{"compound": "C3 Hf1 Ta2", "space_group": "P-3m1", "method": "GGA-PBEsol", "unit cell dimension a [Å]": 3.178, "c lattice constant [Å]": 7.777, "ρ_calc [g/cc]": 14.08, "nearest-neighbor distance averaged over all atoms [Å]": 2.238, "shortest bond length from Hf to its first coordination sphere [Å]": 2.281, "longest center-to-vertex distance in the Hf coordination polyhedron [Å]": 2.281}
{"compound": "Ru3SnC", "space_group": "Pm-3m", "system": "on the lattice of Mn3SnC", "method": "GGA-PBEsol", "DOS near EF (about ±0.2 eV) [states/eV per atom]": 0.252}
{"compound": "MoWO5", "space_group": "I4mm", "method": "GGA-PBE", "DOS near EF (about ±0.2 eV) [states/eV per atom]": 0.409}
{"compound": "MgCuPCl", "space_group": "Pmm2", "system": "+1.5% uniaxial strain along [100], other dimensions held", "method": "GGA-PBE", "computed band-gap energy [eV]": 0.00}
{"compound": "Nb1 O4 Y1", "space_group": "P21", "system": "(001) plane strained biaxially by -3%", "method": "PET-OMat-S (machine-learned potential)", "ΔE vs. the undeformed cell [meV per atom]": 21.77, "average in-plane stress (tensile positive) [GPa]": -9.586}
{"compound": "Al6 Au1 Cu1 Hf4", "space_group": "C2/m", "system": "(001) plane strained biaxially by -0.5%", "method": "DFT-LDA", "DOS near EF (about ±0.4 eV) [states/eV per atom]": 0.653}
{"compound": "In2Al5P7", "space_group": "R3m", "method": "GGA-PBEsol", "ρ_calc [g/cc]": 3.165, "nearest-neighbor distance averaged over all atoms [Å]": 2.385, "unit cell dimension a [Å]": 3.948, "c lattice constant [Å]": 67.78, "average nearest-neighbor distance at the 4-coordinate Al site [Å]": 2.390}
{"compound": "Mo1 N2 Ti1", "space_group": "P-6m2", "method": "rSCAN", "DOS near EF (about ±0.2 eV) [states/eV per atom]": 0.580, "mean magnitude of the group velocity on the Fermi surface [10⁵ m/s]": 2.521}
{"compound": "Fe1 Li2 O3", "space_group": "Cmc21", "method": "r2SCAN+rVV10", "computed minimum direct band gap [eV]": 0.832}
{"compound": "Si11 Sn1", "space_group": "Cm", "system": "at a pressure of 6 GPa", "method": "r2SCAN meta-GGA", "longest center-to-vertex distance in the Sn coordination polyhedron [Å]": 2.514, "(V − V0)/V0 [%]": -6.536}
{"compound": "Ti2C", "space_group": "Fd-3m", "method": "PET-OMat-S (machine-learned potential)", "K0 [GPa]": 137}
{"compound": "C1 N3 Nb2 Ti2", "space_group": "Pmmm", "method": "GGA-PBEsol", "atomic volume [Å³ per atom]": 10.1}
{"compound": "ZrSi2O6", "space_group": "C222", "system": "-2% uniaxial strain along [100]", "method": "optB88-vdW", "electron effective mass [m0]": 0.69}
{"compound": "Pd1 Pt1 Si2", "space_group": "P21/m", "system": "(010) plane strained biaxially by -2%", "method": "PET-OMat-S (machine-learned potential)", "ΔE vs. the undeformed cell [meV per atom]": 7.734, "average in-plane stress (tensile positive) [GPa]": -4.095}
{"compound": "Mo1 Se2", "system": "2D sheet", "method": "vdW-DF2", "conduction band minimum below the vacuum level [eV]": 4.54}
{"compound": "Al2 Ni1", "space_group": "P-3m1", "method": "DFT-LDA", "DOS near EF (about ±0.2 eV) [states/eV per atom]": 0.387}